Q: What does HSE06+D3(BJ) give for Hf2ZrS4Se2 (P3m1)?
A: The calculated band gap is 1.1 eV.

Q: What does r2SCAN+D3(BJ)+SOC give for BeZnGe2N4 (I-4)?
A: The calculated band gap is 3.0 eV.